{"compound": "InAl3P4", "space_group": "Cm", "system": "neutral indium vacancy, 48-atom supercell", "method": "r²SCAN", "mean outward relaxation of the nearest neighbours around the defect [Å]": -0.162, "maximum host-atom displacement Δr_max [Å]": 0.332}
{"compound": "HfZrC2", "space_group": "P-3m1", "system": "neutral carbon vacancy (next to 6 Zr), 36-atom supercell", "method": "r²SCAN", "mean outward relaxation of the nearest neighbours around the defect [Å]": 0.108, "maximum host-atom displacement Δr_max [Å]": 0.108}
{"compound": "Hf6SiBi2", "space_group": "P31m", "system": "neutral bismuth vacancy, 27-atom supercell", "method": "r²SCAN", "mean outward relaxation of the nearest neighbours around the defect [Å]": -0.064, "maximum host-atom displacement Δr_max [Å]": 0.183}
{"compound": "Ti5Pt4NiGe5", "space_group": "Cm", "system": "neutral Ge vacancy (site 2 of 5), 45-atom cell", "method": "r²SCAN", "mean outward relaxation of the nearest neighbours around the defect [Å]": -0.007, "maximum host-atom displacement Δr_max [Å]": 0.064}